Simulation summary

| Crystal | Symmetry | System | Method | Remark | Result |
|---|---|---|---|---|---|
| Ca2PdAu3Cd2 | P3m1, no. 156 | cell parameters taken from Ca2PdAu3In2 | hybrid DFT (HSE06) | - | DOS near EF (about ±0.2 eV) 0.388 states/eV per atom |
| FeSnNi6 | P4/mmm | - | SOGGA | - | R at 589 nm 67.51 %; RI at 589 nm 2.280; imaginary refractive index (589 nm) 4.161; RI at 193 nm 1.331; imaginary refractive index (193 nm) 2.028 |
| Ga3AlN2Sb2 | Pm, no. 6 | - | DFT (LDA) | doubtful: it includes the strain energy of another functional's geometry | formation enthalpy -0.21 eV per atom |
| MgCd3SeSTe2 | Cm, no. 8 | - | MACE-MPA-0 (machine-learned potential) | - | atomic volume 31.4 Å^3/atom |
| rubidium bromide | R3m, no. 160 | cell parameters taken from RbCl | SOGGA | - | effective mass of electrons 0.35 m₀ |
| C4H12F4O2S2Sn2 | P-1 | at 1.5 GPa | r²SCAN+D3(BJ) | without LO-TO splitting | maximum zone-center phonon frequency (no LO-TO splitting) 3194 cm^-1 |
| Cd3ZnSe4 | R3m, no. 160 | - | DFT (r2SCAN) | - | elastic Debye temperature θD 197.3 K |
| cristobalite-type germanium oxide | P41212, no. 92 | uniaxial strain ∥ [110]: -0.8% | MACE-MPA-0 (machine-learned potential) | - | strain energy 0.113 meV atom⁻¹; tension-positive uniaxial stress -0.281 GPa |
| NaGaAsH | P63mc, no. 186 | cell parameters taken from NaGaPH | DFT-PBEsol | - | optical transition energy (median) 4.198 eV |
| α-nickel(II) molybdate | - | - | r²SCAN+rVV10 | - | effective mass of electrons 2.07 m₀ |
| SnZn3 | Pm-3m, no. 221 | - | SevenNet-0 (machine-learned potential) | - | atomic volume 18.6 Å^3/atom |
| CsGdCdSe3 | Cmcm, no. 63 | - | hybrid DFT (HSE06) | doubtful: it includes the strain energy of another functional's geometry | formation enthalpy -1.53 eV per atom |
| NbZrW2C4 | P2/m, no. 10 | - | DFT (r2SCAN) | - | DOS near EF (about ±0.4 eV) 0.337 states/eV per atom |
| BaMgAg2As2O8 | P-3 | - | SevenNet-0 (machine-learned potential) | - | formation enthalpy -1.59 eV per atom |
| Rb2CrCl2Br2 | I4/mmm, no. 139 | FM spin arrangement | hybrid DFT (HSE06) | - | total magnetic moment per atom 0.57 μB/atom |
| CoSnF6 | I4/m, no. 87 | opposite spins on successive (110) layers | hybrid DFT (HSE06) | doubtful: the cells may differ in a second way, such as a distortion that only some of them made, so their differences needn't come from the stated change | calculated Eg 3.73 eV |
| Mo5Ag2 | C2/m, no. 12 | - | HISS | - | calculated Eg 0.00 eV |
| Cs2K3AuO2Te | P-4m2 | on the lattice of K3Rb2AuO2Te | HISS | - | effective mass of electrons 1.05 m₀ |
| CaAs4 | P21/c, no. 14 | - | HSEsol | - | effective mass of electrons 0.47 m₀ |
| YPdAu4 | R3m, no. 160 | - | DFT (r2SCAN) | - | formation enthalpy -0.57 eV per atom |
| SrAgAuSiTe3Se | P1 | - | DFT (r2SCAN) | - | formation enthalpy -0.63 eV per atom |
| HfSnPtSe6 | R3, no. 146 | at 1 gigapascals | rev-vdW-DF2 | - | atomic volume 23.9 Å^3/atom |
| CsLiZrF6 | P-31c, no. 163 | - | DFT (LDA) | doubtful: it includes the strain energy of another functional's geometry | energy difference ΔE with respect to the P312 ordered configuration -0.235 meV atom⁻¹ |
| TiWCo9Cu | R3m, no. 160 | - | DFT-PBEsol | - | DOS near EF (about ±0.4 eV) 1.095 states/eV per atom; DOS spin polarization near EF -45.88 %; G_VRH 102.5 GPa; Young's modulus E in the Hill approximation 269.5 GPa; C11 395.7 GPa; C12 191.4 GPa |
| TaCo2B | P21/c, no. 14 | - | DFT-PBEsol | - | DOS near EF (about ±0.4 eV) 0.829 states/eV per atom; G_VRH 138.1 GPa; Young's modulus E in the Hill approximation 359.1 GPa; νH 0.300; longitudinal wave speed cL in a polycrystal 6.266 km/s; polycrystalline transverse sound velocity 3.347 km/s |
| Ti2Rh | I4/mmm, no. 139 | uniaxial strain ∥ [001]: -3% | BLYP | - | DOS near EF (about ±0.2 eV) 0.563 states/eV per atom; average Fermi velocity 3.703 10⁵ m/s |
| Si2H4O2SSe | Pc | - | rVV10 | - | reciprocal of the direction-averaged inverse hole effective mass 4.473 m₀ |
| CuGa4AlTe8 | P-42m, no. 111 | - | PET-OMat-S (machine-learned potential) | - | atomic volume 31.3 Å^3/atom |
| MgSnCl6 | R-3, no. 148 | - | hybrid DFT (HSE06) | doubtful: two programs disagree under PBEsol | νH 0.201 |
| Ta3PdAu2 | P4/mmm, no. 123 | - | DFT-PBEsol | - | bulk modulus 220 GPa |
| Mg2CdZnTe4 | Cm, no. 8 | -1.5% uniaxial deformation along [001], cell otherwise fixed | DFT (r2SCAN) | - | reciprocal of the direction-averaged inverse hole effective mass 0.396 m₀; strain energy 1.568 meV atom⁻¹; tension-positive uniaxial stress -0.952 GPa |
| In2GaTeSe2 | Cm, no. 8 | uniaxial strain ∥ [100]: -3% | HSE06+D3 | - | atomic volume 30.0 Å^3/atom |